| Compound | Space group | Functional | Result |
|---|---|---|---|
| trigonal B3CaPt6 | P-3m1, #164 | r²SCAN | density ρ 13.14 g cm⁻³; cohesive energy 5.97 eV per atom; D(E_F) 0.32 per eV per atom |
| monoclinic Ag5Fe3O10Zn2 | C2, #5 | r²SCAN | density ρ 6.82 g cm⁻³; signed distance to the hull of all other phases (positive above) 6 meV per atom; cohesive energy 4.02 eV per atom; D(E_F) 0.07 per eV per atom |
| HgAs2 | Pna21 | r²SCAN+rVV10 | calculated bandgap energy 0.64 eV |
| BaZrSe3 | R-3 | r²SCAN+rVV10 | V/N 30.1 Å^3/atom |
| Fe2VAl | Fm-3m | the RPA on formation and cohesion (on PBEsol's orbitals) | ACFDT-RPA formation energy -0.37 eV per atom; E_coh (RPA) 4.47 eV per atom |
| monoclinic Au2K2P2Se6 | C2/m, #12 | optB86b-vdW | V/N 26.8 Å^3/atom |
| ScNi2Ge | Cmcm | r²SCAN | density ρ 6.91 g cm⁻³; signed distance to the hull of all other phases (positive above) 67 meV per atom; cohesive energy 4.90 eV per atom; D(E_F) 0.44 per eV per atom |
| HfI2 | Pmn21 | HSE06 | ΔE_f -0.85 eV per atom |